DFT results

Formula; Space group; Case; Functional; Remark; Result
tetragonal Mg₃ZnN₂O; P4/mmm; -; TM; -; cell volume per atom 11.1 Å3/atom
orthorhombic PtCoNi₄; Pmmm; -; MACE-MPA-0 (machine-learned potential); -; "shear modulus (VRH average) 98.35 GPa; E_VRH 256.5 GPa; Voigt-Reuss-Hill Poisson ratio ν_VRH 0.304; longitudinal wave velocity of the polycrystalline aggregate 5.537 km/s; speed of sound (shear waves, polycrystal) 2.938 km/s; Debye temperature (elastic) 428.5 K"
tetragonal HfNi₆As; P4/mmm; -; DFT-r2SCAN; -; formation energy per atom -0.32 eV/atom
trigonal ordered Be₂ZnSe₂.₅Te₀.₅; P3m1; (0001) plane strained biaxially by +1%; DFT-PBEsol; -; cell volume per atom 19.9 Å3/atom
monoclinic Cs₂CaZn₂S₄; C2/m; +1% axial strain in the [010] direction; DSH+SOC; -; calculated direct band gap 4.493 eV
tetragonal Ba₂Pt₂Pd₂P₃; I4̄m2; -; DFT-PBEsol; -; "electronic density of states near the Fermi level (within about 0.2 eV) 0.450 states/eV per atom; shear modulus (VRH average) 45.21 GPa; E_VRH 119.9 GPa; single-crystal elastic constant C11 165.3 GPa; single-crystal elastic constant C12 90.07 GPa; single-crystal elastic constant C13 84.25 GPa"
rhombohedral LaCr₄Se₈; R3̄m; without spin polarization; LAK; doubtful: it includes the strain energy of another functional's geometry; ΔE vs. ferromagnetic start 2247 meV per Cr atom
tetragonal AgInCdSiSe₄; I4̄; -; DFT-HSE06; -; formation energy per atom -0.31 eV/atom